When SrZnOTe in Cmc2_1, orthorhombic is calculated with DFT-HSE06, the theoretical minimum direct band gap is 2.84 eV, the theoretical band gap with SOC is 2.70 eV and the theoretical direct gap Eg,dir with spin-orbit coupling included is 2.70 eV.
We ran DFT-HSE06 on CsTi2Br7 in P2_1/m, monoclinic and found that its theoretical minimum direct band gap is 2.72 eV.
We ran DFT-HSE06 on AuAlCr4S8 in F-43m, cubic and found that its theoretical minimum direct band gap is 2.05 eV and its theoretical band gap with SOC is 2.02 eV.
We ran DFT-HSE06 on Li2SrGeO2S2 in C2, monoclinic and found that its theoretical minimum direct band gap is 4.73 eV and its theoretical band gap with SOC is 4.72 eV.
When TaRuIrZn in F-43m, cubic is calculated with DFT-HSE06, the theoretical minimum direct band gap is 0.22 eV, the theoretical band gap with SOC is 0.19 eV and the theoretical direct gap Eg,dir with spin-orbit coupling included is 0.27 eV.
We ran DFT-HSE06 on C4H2N5O6Rb in Pc, monoclinic and found that its theoretical minimum direct band gap is 3.99 eV and its theoretical band gap with SOC is 3.98 eV.
We ran DFT-HSE06 on AuAsSe in P2_1/c, monoclinic and found that its theoretical minimum direct band gap is 0.92 eV, its theoretical band gap with SOC is 0.40 eV and its theoretical direct gap Eg,dir with spin-orbit coupling included is 0.93 eV.
When Ca3Si4 in P6_3/m, hexagonal is calculated with DFT-HSE06, the theoretical minimum direct band gap is 0.80 eV and the theoretical band gap with SOC is 0.72 eV. When Ca3Si4 (P63/m) is measured, the band gap is 0.63 eV (indirect; film composition close to Ca3Si4).
We ran DFT-HSE06 on MnNb3O6 in C2/m, monoclinic and found that its theoretical minimum direct band gap is 0.65 eV.
We ran DFT-HSE06 on Cu2ZnSiSe4 in I-4, tetragonal and found that its theoretical minimum direct band gap is 1.93 eV and its theoretical band gap with SOC is 1.90 eV. As measured, Cu2ZnSiSe4 (orthorhombic, wurtzite-derived, Pmn21) has a band gap of 2.2 eV. As measured, Cu2ZnSiSe4 (wurtz-stannite, Pmn21) has a smallest direct gap of 2.35 eV (300 K).
When Cs3MgZn2F9 in P-3m1, trigonal is calculated with DFT-HSE06, the theoretical minimum direct band gap is 7.26 eV and the theoretical band gap with SOC is 7.19 eV.
When CsTmS2 in R-3m, rhombohedral is calculated with DFT-HSE06 (remark: 4f levels left out), the theoretical minimum direct band gap is 3.72 eV.
When Na8CeO6 in R-3, rhombohedral is calculated with DFT-HSE06, the theoretical minimum direct band gap is 4.35 eV and the theoretical band gap with SOC is 4.26 eV.
When K3SiF7 in P4/mbm is calculated with DFT-r2SCAN, the theoretical minimum direct band gap is 7.16 eV.
We ran DFT-HSE06 on scheelite-type RbReO4 and found that its theoretical minimum direct band gap is 5.82 eV, its theoretical band gap with SOC is 5.78 eV and its theoretical direct gap Eg,dir with spin-orbit coupling included is 5.78 eV.
We ran DFT-HSE06 on Y(NO3)3 in P2_1/c, monoclinic and found that its theoretical minimum direct band gap is 5.36 eV and its theoretical band gap with SOC is 5.36 eV.
We ran DFT-r2SCAN on Li2Cd2SbP in R3m and found that its theoretical minimum direct band gap is 0.15 eV and its theoretical band gap with SOC is 0.00 eV.
When Lu3Au3Sb4 in I-43d, cubic is calculated with DFT-HSE06, the theoretical minimum direct band gap is 1.18 eV, the theoretical band gap with SOC is 0.92 eV and the theoretical direct gap Eg,dir with spin-orbit coupling included is 1.05 eV.
When C8H7F3O in P2_12_12_1, orthorhombic is calculated with DFT-HSE06, the theoretical minimum direct band gap is 5.51 eV and the theoretical band gap with SOC is 5.16 eV.
When defect wurtzite C2HN3 is calculated with DFT-HSE06, the theoretical minimum direct band gap is 6.45 eV and the theoretical band gap with SOC is 6.10 eV.
When C2H8N6NiS2 in P21/c is calculated with DFT-HSE06, the theoretical minimum direct band gap is 3.71 eV and the theoretical band gap with SOC is 3.60 eV.
When MgZnSeS in P3m1 is calculated with DFT-HSE06, the theoretical minimum direct band gap is 3.09 eV, the theoretical band gap with SOC is 2.96 eV and the theoretical direct gap Eg,dir with spin-orbit coupling included is 2.96 eV.
We ran DFT-HSE06 on Cs2Ce2MgSe6 in C2/m, monoclinic and found that its theoretical minimum direct band gap is 2.04 eV, its theoretical band gap with SOC is 1.82 eV and its theoretical direct gap Eg,dir with spin-orbit coupling included is 1.84 eV.
We ran DFT-HSE06 on Ba2MnIrO6 in Fm-3m and found that its theoretical minimum direct band gap is 0.91 eV.
When Li3Y3USe8 in R-3m, rhombohedral is calculated with r2SCAN+rVV10, the theoretical minimum direct band gap is 0.92 eV and the theoretical band gap with SOC is 0.72 eV.
We ran DFT-HSE06 on C7H7Br2N in P2_1/c, monoclinic and found that its theoretical minimum direct band gap is 4.44 eV and its theoretical band gap with SOC is 4.39 eV.
When C10H20Cl3NbO2 in P-1, triclinic is calculated with r2SCAN+rVV10, the theoretical minimum direct band gap is 2.37 eV.
We ran DFT-HSE06 on CsFeCrCl6 in C2, monoclinic and found that its theoretical minimum direct band gap is 2.72 eV.
When KNpVO6 in C2, monoclinic is calculated with DFT-HSE06, the theoretical minimum direct band gap is 3.64 eV.
We ran DFT-HSE06 on LiTiO(PO4) in P-1, triclinic and found that its theoretical minimum direct band gap is 4.99 eV and its theoretical band gap with SOC is 4.99 eV.
We ran DFT-HSE06 on SrNdAgSe2S in Cmcm, orthorhombic (remark: 4f levels left out) and found that its theoretical minimum direct band gap is 2.51 eV.
We ran DFT-HSE06 on Ba3MgTa2O9 in P-3m1, trigonal and found that its theoretical minimum direct band gap is 5.07 eV, its theoretical band gap with SOC is 4.81 eV and its theoretical direct gap Eg,dir with spin-orbit coupling included is 4.94 eV.